DFT results

1. α-cristobalite SiO2(101) with 4.9 single silanols per nm², reaction O-H* + Ti(NEtMe)4 → O-Ti(NEtMe)3* + HNEtMe (first ligand exchange), 1.63 nm² cell: r2SCAN+rVV10 (remark: the saddle covers only a later part of the step) zero-point correction to the activation barrier (from the start of the path) 0.00 eV, zero-point vibrational energy (ZPVE) correction to the transition state energy with respect to the isolated reactants 0.07 eV